Computed values

- Ac2Mn3O9 (space group P-3m1): r2SCAN maximum local moment m_max 2.40 μB, Js 0.00 T, energy of the lowest non-ferromagnetic order relative to the ferromagnetic state -96.7 meV per magnetic atom
- Rb2TeO4 (space group I-4): r2SCAN magnetization M 0.00 Bohr magnetons per atom
- Be5Ni3Si (space group P3m1): PBE rigidity modulus 69 GPa, Young's modulus 182 GPa
- rock-salt KF: a fit to the RPA's screening (on r²SCAN's bands) range-separation parameter μ 1.46 Å⁻¹
- ordered CsHgI2.5Br0.5 (space group P1), NSP calculation: r2SCAN ΔEf -0.98 eV atom⁻¹
- OsFeV4Si2 (space group Pm): r2SCAN ρ_calc 8.39 g/cm^3, energy above the convex hull of competing phases 55 meV atom⁻¹, cohesion energy 5.59 eV atom⁻¹, DOS(EF) 0.59 per eV per atom
- KPaB2O6 (space group R-3): r²SCAN+rVV10 ΔEf -3.01 eV atom⁻¹
- AlMgCsCl6 (space group F-43m): r²SCAN+rVV10 ρ_calc 2.85 g/cm^3, cohesion energy 3.57 eV atom⁻¹
- BaCsCl3 (space group P4/nmm): r²SCAN+rVV10 ρ_calc 3.80 g/cm^3, energy above the convex hull of competing phases 67 meV atom⁻¹, cohesion energy 4.07 eV atom⁻¹
- Ir5FeMnZr (space group P4/mmm): r2SCAN ρ_calc 16.65 g/cm^3, energy above the convex hull of competing phases 69 meV atom⁻¹, cohesion energy 6.65 eV atom⁻¹, DOS(EF) 0.67 per eV per atom
- monoclinic YLiO2: r2SCAN magnetization M 0.00 Bohr magnetons per atom
- VCrLiF6 (space group P-31c): r2SCAN maximum local moment m_max 2.59 μB, Js 0.73 T, energy of the lowest non-ferromagnetic order relative to the ferromagnetic state 13 meV per magnetic atom
- Be3PbO4 (space group P-62c): PBE ρ_calc 5.83 g/cm^3, energy above the convex hull of competing phases 97 meV atom⁻¹, cohesion energy 5.56 eV atom⁻¹
- MoSe2 (space group P6_3/mmc): HSE06+D3 magnetization M 0.00 Bohr magnetons per atom
- LuTaN3 (space group Pbam): HSE06 calculated band gap 1.98 eV
- Ru9Hf (space group Pmma): r2SCAN rigidity modulus 138 GPa, Young's modulus 358 GPa